Computed values

1. ordered Ge0.25Si0.75O2 [Immm], +1.5% (001) biaxial strain: PBE theoretical band gap 3.55 eV
2. HfPtSe4 [C2/m], -2.4% (100) biaxial strain: LDA theoretical band gap 0.00 eV
3. BiSbSTe2, nanosheet: HSE06@PBE theoretical band gap 1.21 eV
4. CsTlF2 [P4/mmm]: HSEsol theoretical band gap 4.04 eV
5. GaGeSbS4 [I-4m2]: LDA theoretical band gap 0.00 eV
6. SrSc2NbO6 [R32], at 6 GPa: r2SCAN+SOC theoretical band gap 0.00 eV
7. HfTi2NbSi8 [Pm]: WC theoretical band gap 0.00 eV
8. NaSr2LaTi4O12 [P-42m], +1.6% (001) biaxial strain: HSE03 theoretical band gap 3.01 eV